With PBEsol on rescaled r²SCAN geometries, we obtain for the B-S pair (interstitial B and S on Cu's site) in copper (Cu) [#225] (pair at 1.83 Å in a cell of 108 lattice sites, no bridging host atoms, 4 Cu in the first shell of B) (remark: not checked against measurements; the lone B has another site of nearly the same energy) an Eb (positive if bound) of 0.523 eV. With r²SCAN+rVV10, we obtain for Ti-doped monoclinic Hf0.5Zr0.5O2 (P21/c) with 6.25% of cation sites substituted (εxx = εyy = -3% referred to the polar phase's (001) plane, this phase's own lowest-energy orientation, one SQS realization, Hf15Zr15Ti2O64) an average Bader charge per Ti atom of 2.35 e, an average Bader charge per Hf atom of 2.71 e, an average Bader charge per Zr atom of 2.67 e and an average Bader charge per O atom of -1.33 e. With RPBE on rescaled r²SCAN geometries, we obtain for a free-standing 0.66 nm thick (100) film of CoSi [P213] (12 atomic layers, both faces Co/Si-terminated and cut 0.87 Å above the next Co/Si layer, with 5.2 H atoms/nm² adsorbed in an ordered layer on the top face, 300 K, current along the more conductive in-plane <100> axis) (remark: not checked against measurements) a conductance per unit width in the ballistic limit of 3.02 G₀/nm, a ballistic conductance per unit area of 0.351 ×10¹⁵ S/m², a ballistic conductance per unit area relative to bulk of 4.65, a CRTA conductivity divided by the bulk value at identical τ of 4.96 and a relative contribution of the majority spin channel to the total ballistic conductance of 55 %. With transition-state theory on r²SCAN+rVV10, we obtain for the reaction [C6H6N]* + TiCl4 → Cl* + [C6H6N]TiCl3 at a full inhibitor layer of aniline (bound by aniline → C6H6N* + ½ H2; 4.5 per nm²) on clean (100)-oriented TiN surface (in-plane cell area 1.78 nm², pressure of the gas 10 Pa) (remark: not checked against measurements; from a constrained structure, not a true saddle; its electronic state is in doubt; the true top may be higher; with estimated vibrations) an Arrhenius activation energy of the surface reaction starting from the adsorbed state at 250 °C of 2.30 eV, a log10 of the attempt frequency for reaction from the adsorbed state in s⁻¹ at 250 °C of 11.1 and a lg(k/s⁻¹) for the reaction starting from the adsorbed state, 250 °C of -11.1. With r²SCAN, we obtain for an H atom (neighbours Zn at 1.74 Å (which has 4 O); nearest O at 2.22 and 2.39 Å) with the most spin in its sphere at interstitial H (charge 0; as H on metal; nearest metals Zn at 1.7 Å, Zn at 2.3 Å, Zn at 2.9 Å, Ga at 3.1 Å and In at 3.4 Å) in a-InGaZnO4 (low density, 5.24 g/cc) (remark: a learned potential made the glass; this form is never the stable one in HSE06) an isotropic part of the ¹H hyperfine tensor of 1047 MHz, a principal ¹H hyperfine coupling constant of least magnitude of 1044 MHz, a ¹H A-tensor principal value (middle by absolute value) of 1047 MHz and a principal value of A(¹H) with the largest magnitude of 1048 MHz. With DD-PBE0, we obtain for an H-occupied O vacancy in amorphous In-Zn oxide with In:Zn = 1:1 (remark: a learned potential made the glass; not checked against measurements; leaves out sites that trap nothing; some of its traps are shallow in r2SCAN, and may ionise in a larger cell) a σ[ε(+1/-1)], site-to-site of 0.36 eV and a σ of ε(+1/-1) over sites, after any downhill hop at each charge of 0.25 eV. Calculations on gaseous BEt2Cl (name: chlorodiethylborane) with ωB97M-V//ωB97X-D3(BJ) (remark: the ion is at best metastable) yield an rms radius of the anion orbital holding the extra electron after geometry relaxation of 2.2 angstrom. With harmonic transition-state theory on rev-vdW-DF2, we obtain for cleavage of fluorine from surface-bound MoF4, with MoF3 and F both staying adsorbed, on Mo3Si(110) terminated by silicon (remark: this method missed its lab check on barriers; a bond is so stretched that an adsorbate may be little more than its pieces) a 200 °C forward rate constant, log10(k/s⁻¹) of 11.2, a 300 °C forward rate constant, log10(k/s⁻¹) of 11.5 and a 400 °C forward rate constant, log10(k/s⁻¹) of 11.6. With RPBE on rescaled rev-vdW-DF2 geometries, we obtain for Mo substituting for one Si atom at a depth of 0.4 Å in Si-terminated ZrSi2(021) (axes c < a < b, Mo relaxes off the site) (remark: the same calculation in rev-vdW-DF2 missed its lab check on pure metals; a host atom moved far off its site) an E_f(Mo_Si) with respect to solid Mo and Si of 1.44 eV and a segregation energy E_seg with respect to the same type of site at a depth of 5.3 Å (negative if this site is favoured) of -1.03 eV. Calculations on an In atom (in CH3In; bonded to C, and to 3 Mo of the surface) of reacted InMe3 (split into CH3In (on Mo) and 2 × CH3 (on Mo)) on Mo(110)-(2×1) with 0.5 ML of O in threefold hollow sites (θ = 0.89 nm⁻²) with RPBE ΔSCF on r²SCAN+rVV10 geometries (remark: its lab check passed, but had no case like this; its calibration, in a metal, may not carry over; other products may be lower) yield a BE(In 3d5/2) relative to the Fermi edge with single-line experimental calibration of 444.55 eV. With HSE, we obtain for a v_Si-C_Si pair in α-quartz silica [#154] (charge -3, spin 1/2, about C1 symmetry, nucleus: O with 1 Si at 1.60 Å, with the most spin) (remark: HSE06, which gave the structure, may spread the hole too far) a p contribution to the site's PAW-sphere spin magnetisation of 0.497 electrons. With PBE0-D3(BJ)//ωB97X-D3(BJ), we obtain for gaseous TeBr3 (name: tellurium tribromide) (remark: not checked against measurements) a first vertical ionization energy of 8.69 eV, an adiabatic ionisation energy of 7.62 eV, an E(neutral) − E(anion) with both at the neutral equilibrium geometry of 2.90 eV, an AEA of 3.66 eV and a VDE of the anion of 3.79 eV. With G0W0@r²SCAN + r²SCAN relaxation energies, we obtain for the point defect La_Li in ferroelectric lithium niobate (remark: less sure for a partly filled d or f shell; the carriers may be the host's own; a charge may not be stable; the host's gap is unsure; not converged with the cell's size; not checked against measurements) an ε(3+/2+) − Ev of 0.44 eV. With r²SCAN+rVV10 on rescaled rev-vdW-DF2 geometries, we obtain for atomic Si on the Pd(100) surface (1.6 Si atoms/nm², most stable site) (remark: the same calculation in rev-vdW-DF2 missed its lab check on pure metals) an adsorption energy (Si taken from solid Si, negative if exothermic) of -2.43 eV. With B2GP-PLYP-D3(BJ)//ωB97X-D3(BJ), we obtain for the gas-phase dissociation Si(NMe2)(OMe)2 → Si(NMe2)(OMe) + OCH3 (remark: not checked against measurements) a BDE at 0 K of 2.78 eV. With r²SCAN with semicore states, we obtain for an O atom (bonded to 3 In and 1 Ga at 1.87 to 2.30 Å) in amorphous indium gallium zinc oxide with an atomic ratio of In:Ga:Zn = 3:1:1 (undefected host, quenched structure no. 3) (remark: such values missed their lab check; a learned potential made the glass) a nuclear quadrupole coupling constant C_Q of ¹⁷O of 2.69 MHz. With r²SCAN+rVV10, we obtain for an unsupported (100) nanosheet comprising 6 cationic layers of orthorhombic Pca21-HfO2 (polarization along c, H2O adsorbed on both sides, 2 per side per 25 Å² surface cell) (remark: not checked against measurements) a mean metal–ligand bond length of surface H2O species attached to 1 metal centre of 2.30 angstrom and a mean net Bader charge of H2O attached to 1 cation at the surface of 0.02 e. Calculations on a v_O-N_O pair in ordered Hf0.5Zr0.5O2 [#7] (atomically ordered alloy, global-minimum geometry for each charge state q) with HSE (remark: the supercell may bias an open shell's anisotropy; a charge isn't stable at this strain; not checked against measurements) yield a formation energy at +2% (001) biaxial strain relative to the unstrained crystal, q = 0 of 71 meV. With RPBE//r²SCAN+rVV10, we obtain for the etch step *RuOCl2 + *Cl → RuOCl3(g) (the Ru is an adatom, and takes Cl from the terrace) on Cl-covered Ru(0001) (6.0 Cl atoms per nm² on the terrace) (A = 1.01 nm² per surface cell) (remark: not checked against measurements; the open-shell product is less sure) a largest cumulative energy rise from any state to a later one on the reaction and desorption pathway of 1.76 eV. With transition-state theory on optB88-vdW//r²SCAN+rVV10, we obtain for the reaction O-H* + Zr(NMe2)4 → O-Zr(NMe2)3* + HNMe2 (Zr(NMe2)4 = tetrakis(dimethylamido)zirconium) on amorphous Al2O3 with 7.2 OH per nm² (1.11 nm² cell, gas at 10 Pa) (remark: r2SCAN+rVV10 missed its lab check on sticking probabilities; crowded by its periodic images; includes a surface proton's move; one patch of a glass that a learned potential made; the slab has a lower form) a log10(net TOF / s⁻¹) at 150 °C, without competing reactions of 4.2, a log10(net TOF / s⁻¹) at 250 °C, without competing reactions of 4.1, a log10(net TOF / s⁻¹) at 350 °C, without competing reactions of 4.1 and a log10(net TOF / s⁻¹) at 450 °C, without competing reactions of 4.1. With RPBE//rev-vdW-DF2, we obtain for the reaction Ti(N(CH3)2)2* → Ti(N(CH3)2)* + N(CH3)2* on Si-terminated C54-TiSi2(111) (remark: this method puts whole depositions too far uphill) a reaction energy with each species adsorbed separately of -0.09 eV. Calculations on H interstitial in amorphous In-Ga-O (In:Ga = 1:5) (180-atom cell, configuration 3) with HSE06 (relaxed in HSE06) + transition-state theory with r²SCAN prefactors (remark: a learned potential made the glass; the activation energy is too high, to judge by measurements) yield an activation energy for defect diffusion (charge +1, 100–400 °C) of 1.64 eV and a base-10 logarithm of the diffusivity prefactor D0 in cm²/s in the +1 charge state, 100–400 °C of -0.5. Calculations on a neutral Cu atom interacting with a neutral W atom in vacuum (lowest state identified, atoms colliding head-on, vs. initial relative kinetic energy) with scalar-relativistic ωB97M-V (remark: not checked against measurements) yield a minimum interatomic separation R_min in a collision at 300 eV of 0.860 angstrom, a minimum interatomic separation R_min in a collision at 1000 eV of 0.650 angstrom and a minimum interatomic separation R_min in a collision at 3000 eV of 0.4758 angstrom. With rev-vdW-DF2, we obtain for solid Ga2(C2H6NO)2(Me)4 (C2H6NO has SMILES CN(C)[O-]) (molecular crystal, space group P21/c, 2 formula units per primitive cell) a closest intermolecular Ga···C contact of 4.18 angstrom.